The band of the symmetric N-C stretch of CH3 bonded to N (the lower in wavenumber of 2 such; one mode per cell) at the reacting site after the step Hf-O-H* + SiH(NMe2)3 → Hf-O-SiH(NMe2)2* + HNMe2 (earlier: HfCl4 binds at O-H and loses Cl as HCl, then H2O replaces the grafted group's Cl with OH, releasing HCl (three times)) on low-cristobalite SiO₂(101) (single-silanol coverage: 4.9 nm⁻²) (1.6 nm² cell) was studied in DFT-PBEsol (remark: not checked against measurements; the product may have lower forms; rough, from few k-points), where its IR intensity per cell summed over both in-plane directions equals 73 km/mol.